Simulation summary

Ac1 Nb1 O4 (space group I4_1/a) was studied in r2SCAN+rVV10, where its average volume per atom equals 15 Å³/atom.
Lu24Cu7FeO48 (space group P-1) was studied in r2SCAN meta-GGA, where its average volume per atom equals 12 Å³/atom.
Within r2SCAN meta-GGA, Mo1 Ti2 Zn1 (space group Fm-3m) is found to have an average volume per atom of 15 Å³/atom.
In31 Rh1 S32 Te16 (space group Cm) was studied in r2SCANh, where its average volume per atom equals 32 Å³/atom.
Sr2OTe (space group P4/nmm) was studied in r2SCAN meta-GGA, where its average volume per atom equals 27 Å³/atom.
Mg4 N4 V1 (space group P-1) was studied in r2SCAN+rVV10, where its average volume per atom equals 11 Å³/atom.
Mg1 O8 V4 (space group Imm2) was studied in r2SCAN+U, where its average volume per atom equals 11 Å³/atom.
BiRu2O6 (space group P-31m) was studied in HSE06 hybrid DFT, where its average volume per atom equals 13 Å³/atom.
Cl6 Rb1 Ta1 (space group R-3) was studied in r2SCAN+rVV10, where its average volume per atom equals 27 Å³/atom.
Within r2SCAN meta-GGA, MnNi3Ga (space group C2/c) is found to have an average volume per atom of 12 Å³/atom.
HfZrC2 (space group P4/nmm) was studied in r2SCAN meta-GGA, where its average volume per atom equals 13 Å³/atom.
Within r2SCAN meta-GGA, N3 Ta2 (space group P2_1/m) (non-spin-polarized) is found to have an average volume per atom of 10 Å³/atom.